DFT results

formula & space group & case & functional & remark & result \\
\hline
bilayer of WSSe (Se-W-S from the bottom) on WSSe (S-W-Se from the bottom) sliding from AbA BcB to AbA CaC stacking & - & anion positions in capital letters, lowest atomic plane first & DFT-LDA & the same calculation in r2SCAN+rVV10 missed its lab check & width of a shear domain wall (Frenkel-Kontorova model) 4.15 nm \\
HfZrO₄ & Pc, #7 & nitrogen at an interstitial site, polar orthorhombic phase, Hf and Zr in alternate (001) planes, charge -2, spin 1/2, about C1 symmetry, nucleus: O with 2 Zr at 2.03 to 2.61 Å and 2 Hf at 2.08 to 2.15 Å, 2.55 Å from the atom with the most spin & r2SCAN on HSE06 geometries & this charge is never the stable one; in a test radical the isotropic part was over 25% off the all-electron value & isotropic ¹⁷O hyperfine coupling a -13.0 MHz; axial ¹⁷O hyperfine coupling b (A∥ = a + 2b) -4.36 MHz \\